Calculated properties

crystal, system, method, remark, result
SnO2 (P42/mnm) at a substitutional Cl doping level of 5.7×10²⁰/cm³ (1.04% of O positions), "non-SOC calculation, ordered array of charge-neutral dopants, local symmetry C_2v, undoped lattice constants from r2SCAN", TASK on r²SCAN geometries, "not checked against measurements; another form is close in energy, and other methods may prefer it", "rms electron–defect scattering matrix element of the dopant multiplied by supercell volume Ω, for q = 0.57 Å⁻¹ at 1.07 eV from the conduction band edge 75 eV Å³"
Si (Fd-3m) with As on 0.781% of the Si sites (3.9×10²⁰ cm⁻³), "periodic array of neutral dopants, at the undoped r2SCAN lattice, no spin-orbit coupling", TASK on r²SCAN geometries, not checked against measurements, "rms electron–defect scattering matrix element of the dopant multiplied by supercell volume Ω, for q = 0.58 Å⁻¹ at 0.04 eV from the conduction band edge 39 eV Å³"
"Sn-substituted beta-Ga2O3 (C2/m, Ga-site fraction 1.67%, dopant concentration 6.3×10²⁰ cm⁻³)", "charge-neutral periodic doping, site bonded to 6 oxygen atoms, cell fixed to the undoped r2SCAN lattice, dopant site symmetry m, no spin-orbit interaction", TASK on r²SCAN geometries, not checked against measurements, "rms electron–defect scattering matrix element of the dopant multiplied by supercell volume Ω, for q = 0.56 Å⁻¹ at 0.92 eV from the conduction band edge 130 eV Å³"
"Bi-substituted Si3Ge (P-4m2, 6.25% of Ge atoms replaced, dopant density 7.5×10²⁰ cm⁻³)", "ordered alloy, neutral dopants in a periodic supercell, undoped r2SCAN lattice parameters, without SOC", LAK on r²SCAN geometries, not checked against measurements, "rms electron–defect scattering matrix element of the dopant multiplied by supercell volume Ω, for q = 0.57 Å⁻¹ at 0.21 eV from the conduction band edge 57 eV Å³"